DFT results

Formula & Space group & Case & Functional & Result \\
\hline
MnSiN2 & Pna21 & biaxially strained by +1% in the (010) plane, cell otherwise fixed & r2SCAN & theoretical minimum vertical band gap 2.782 eV \\
alpha-SnSe & Pnma & +1.5% uniaxial strain along [010] & rev-vdW-DF2 & distance from Se to its farthest first-shell neighbor 2.845 Å; average Poisson strain -0.575 % \\